formula; symmetry; system; method; result
CaF2-type UN2; -; (111) face, t_film = 9.0 Å; LDA+SOC; E_vac − E_VBM 5.68 eV
ringwoodite (Mg2SiO4); -; zinc-for-silicon substitution (ZnSi), substituted fraction x = 1/8; GGA-PBEsol; "total magnetic moment per cell 1.999 Bohr magnetons; maximum local spin moment 0.248 Bohr magnetons"
indium gallium aluminum phosphide In3GaAl4P8; P3m1, trigonal; neutral gallium antisite on the indium site (GaIn) (site 1 of 3), 48-site supercell, all Δμ = 0 relative to the elemental phases; GGA-PBEsol; E_f -0.53 eV
MgMnAu2 intermetallic; Fm-3m, cubic; -; PET-OMat-S (machine-learned potential); ΔEf -0.34 eV/atom